Compound & Space group & Case & Theory & Result & observed \\
\hline
Pt₅InP & P4/mmm, tetragonal & - & GGA-PBE & density 16.48 g/cm³; mean distance to the nearest neighbour 2.562 Å; lattice constant a 3.996 Å; lattice constant c 7.074 Å; mean distance from the P site to its 8 nearest neighbours 2.456 Å & a = 3.93, c = 6.95 Å (tetragonal) \\
Mn₂OSe & R3̄m, rhombohedral & - & GGA-PBEsol & density 6.423 g/cm³; mean distance to the nearest neighbour 2.287 Å; lattice constant a 3.301 Å; lattice constant c 16.84 Å; mean distance from the Mn site to its 3 nearest neighbours 2.193 Å & - \\
Ba₂GaSbO₆ & P4/mmm, tetragonal & - & GGA-PBEsol & density 7.090 g/cm³; mean distance to the nearest neighbour 2.139 Å; lattice constant a 4.009 Å; lattice constant c 8.192 Å; mean distance from the Ga site to its 6 nearest neighbours 2.049 Å & - \\
AuSb4 & C2/c & - & GGA-PBEsol & density 8.575 g/cm³; mean distance to the nearest neighbour 2.800 Å; lattice constant a 6.296 Å; lattice constant b 12.16 Å; lattice constant c 6.986 Å; β of the conventional cell 97.98 ° & - \\
cadmium chromium selenide spinel & - & - & GGA-PBE & density 5.511 g/cm³; mean distance to the nearest neighbour 2.571 Å; lattice constant a 10.87 Å; mean distance from the Cd site to its 4 nearest neighbours 2.648 Å & density = 5.68 g/cm³ (spinel), a = 10.75 Å (spinel, 298 K) \\
InBNSb & P3m1, trigonal & - & r²SCAN & density 6.237 g/cm³; mean distance to the nearest neighbour 1.901 Å; lattice constant a 3.621 Å; lattice constant c 6.130 Å; mean distance from the B site to its first shell of neighbours 1.531 Å & - \\
HfSi2C3 & P3m1 & - & r²SCAN & density 6.171 g/cm³; mean distance to the nearest neighbour 1.928 Å; lattice constant a 3.229 Å; lattice constant c 16.14 Å; mean distance from the Hf site to its 4 nearest neighbours 2.109 Å & - \\
Zr₃Si & P4₂/n, tetragonal & - & r²SCAN & density 6.057 g/cm³; mean distance to the nearest neighbour 2.769 Å; lattice constant a 11.03 Å; lattice constant c 5.443 Å; mean distance from the Zr site to its first shell of neighbours 3.180 Å & a = 11.01, c = 5.45 Å (Ti3P type) \\
Pt₆PbSb & P4/mmm, tetragonal & - & GGA-PBE & density 18.00 g/cm³; mean distance to the nearest neighbour 2.871 Å; lattice constant a 4.117 Å; lattice constant c 8.158 Å; mean distance from the Pt site to its 12 nearest neighbours 2.902 Å & - \\
Ru₃Sb & Pmmn, orthorhombic & - & GGA-PBEsol & density 11.91 g/cm³; mean distance to the nearest neighbour 2.673 Å; lattice constant a 4.431 Å; lattice constant b 5.616 Å; lattice constant c 4.761 Å; mean distance from the Ru site to its 12 nearest neighbours 2.755 Å & - \\
SrCuOS & Pmmm & - & GGA-PBE & density 4.473 g/cm³; mean distance to the nearest neighbour 2.346 Å; lattice constant a 3.906 Å; lattice constant b 4.276 Å; lattice constant c 4.427 Å; mean distance from the Sr site to its 8 nearest neighbours 2.924 Å & - \\
AgSb₂AlS₅ & P3m1, trigonal & - & r2SCAN+rVV10 & density 4.775 g/cm³; mean distance to the nearest neighbour 2.582 Å; lattice constant a 3.759 Å; lattice constant c 15.31 Å; mean distance from the S site to its first shell of neighbours 2.698 Å & - \\
TiPt₂IrSi₄ & Pm, monoclinic & - & GGA-PBE & density 10.08 g/cm³; mean distance to the nearest neighbour 2.458 Å; lattice constant a 5.512 Å; lattice constant b 3.549 Å; lattice constant c 6.251 Å; β of the conventional cell 90.11 ° & - \\
rhombohedral aluminium carbide & - & - & GGA-PBE & density 2.931 g/cm³; mean distance to the nearest neighbour 1.974 Å; lattice constant a 3.354 Å; lattice constant c 25.12 Å; mean distance from the Al site to its first shell of neighbours 2.052 Å & density = 2.99 g/cm³ (specific gravity), a = 3.33, c = 24.89 Å (9R, X-ray diffraction) \\
Cr₄ZrVC₄ & C2/m, monoclinic & - & GGA-PBE & density 6.284 g/cm³; mean distance to the nearest neighbour 1.994 Å; lattice constant a 13.86 Å; lattice constant b 2.960 Å; lattice constant c 5.150 Å; β of the conventional cell 95.14 ° & - \\
PbVS3 & P63/mmc & - & GGA-PBE & density 5.705 g/cm³; mean distance to the nearest neighbour 2.550 Å; lattice constant a 6.583 Å; lattice constant c 5.495 Å; mean distance from the Pb site to its 12 nearest neighbours 3.309 Å & - \\
BP & R-3m & - & GGA-PBE & density 2.941 g/cm³; mean distance to the nearest neighbour 1.870 Å; lattice constant a 3.219 Å; lattice constant c 15.77 Å; mean distance from the B site to its 4 nearest neighbours 1.917 Å & BP (zincblende, F-43m): density = 2.94 g/cm³ \\
antifluorite beryllium carbide & - & +2.4% biaxial strain in the (110) plane & GGA-PBEsol & density 2.379 g/cm³; mean distance to the nearest neighbour 1.875 Å; shortest distance from Be to its first shell of neighbours 1.875 Å; longest distance from Be to its first shell of neighbours 1.916 Å; strain normal to the (110) plane -0.492 % & unstrained Be2C (CaF2 type, Fm-3m): density = 2.437 g/cm³ (X-ray) \\
PbGeSi₂N₄O₂ & P1, triclinic & - & GGA-PBE & density 4.896 g/cm³; mean distance to the nearest neighbour 1.744 Å; lattice constant a 5.176 Å; lattice constant b 5.577 Å; lattice constant c 5.586 Å; mean distance from the Pb site to its 4 nearest neighbours 2.140 Å & - \\
W₃Tc & Pm3̄n, cubic & - & GGA-PBEsol & density 17.48 g/cm³; mean distance to the nearest neighbour 2.563 Å; lattice constant a 4.979 Å; mean distance from the Tc site to its 12 nearest neighbours 2.783 Å & - \\
Li3BiO4 & Pmn21 & - & GGA-PBE & density 4.928 g/cm³; mean distance to the nearest neighbour 1.987 Å; lattice constant a 6.622 Å; lattice constant b 5.720 Å; lattice constant c 5.227 Å; mean distance from the Bi site to its 4 nearest neighbours 2.031 Å & - \\
palladium antimonide & P6₃/mmc, hexagonal & started as wurtzite & GGA-PBE & density 7.501 g/cm³; mean distance to the nearest neighbour 2.675 Å; lattice constant a 4.634 Å; lattice constant c 5.434 Å; shortest distance from Pd to another atom 2.675 Å & PdSb (sudburyite, P63/mmc): density = 9.41 g/cm³ (X-ray density) \\
beta-brass (CuZn) & Pm3̄m, cubic & - & GGA-PBEsol & density 8.648 g/cm³; mean distance to the nearest neighbour 2.524 Å; lattice constant a 2.914 Å; mean distance from the Cu site to its 8 nearest neighbours 2.524 Å & density = 8.32 g/cm³ (zhanghengite, calculated from X-ray cell), a = 2.946 Å (CsCl type) \\
CdSnSeTe & P4/mmm, tetragonal & - & GGA-PBEsol & density 6.872 g/cm³; mean distance to the nearest neighbour 2.956 Å; lattice constant a 4.181 Å; lattice constant c 6.051 Å; mean distance from the Cd site to its 6 nearest neighbours 2.979 Å & - \\